Computed values

rSCAN predicts that CrMoN2 in Pmm2 has a density of states within about 0.2 eV of the Fermi energy of 0.623 states/eV per atom.
PBE gives CdMg5O6 in Cm a volume per atom of 13 Å³/atom.
LDA gives Sr2ZrSnO6 in P4/m a hole effective mass mh* harmonically averaged over directions of 1.113 mₑ.
r2SCAN predicts that AlB3As4 in P-43m has a theoretical direct band gap of 1.116 eV.
r2SCAN predicts that InBP2 in R3m has a theoretical direct band gap of 0.473 eV.
optB88-vdW gives ordered Hf0.25Zr0.75O2 in Pmmm (at 9 GPa) a theoretical direct band gap of 3.365 eV.
PBE predicts that TaNb2CP2 in Cm has a theoretical energy gap of 0.0 eV.
PBE predicts that Pb2TiSnO6 in P4/mmm has a volume per atom of 13 Å³/atom.
PBEsol predicts that HfV2O6 in C2 has a density of 3.441 g/cm³, a ⟨dNN⟩ of 1.785 Å, a unit-cell parameter a of 10.22 Å, a b-axis length of 5.595 Å, a lattice parameter c of 6.353 Å and a conventional unit cell angle β of 90.00 degrees.
rev-vdW-DF2 predicts that ZrTaPdZn in P4mm has a density of states within about 0.2 eV of the Fermi energy of 0.973 states/eV per atom and a mean Fermi speed of 3.471 10⁵ m/s.
rev-vdW-DF2 gives PI3 in R-3 a hole effective mass mh* harmonically averaged over directions of 1.553 mₑ.
PBE+D3(BJ) predicts that SrPbAsBr in Pmm2 (remark: doubtful) has an electron effective mass m* of 0.75 mₑ.
PET-OMat-S (machine-learned potential) gives Ta5N6 in P6_3/mcm (ε = +1.6% along [11-20], all other strain components zero) an energy difference ΔE with respect to the unstrained lattice of 4.407 meV/atom and a σ_uniaxial (tensile > 0) of 7.849 GPa.
PBEsol gives AgPd2Sb in R-3m (at 4.5 GPa) a density of states within about 0.2 eV of the Fermi energy of 0.385 states/eV per atom.
PBE+U predicts that Ag2Ti7Mn2O19 in C2/m has a magnetization M of 0.2 Bohr magnetons per atom.
PBE predicts that PbGe in F-43m has a volume per atom of 34 Å³/atom.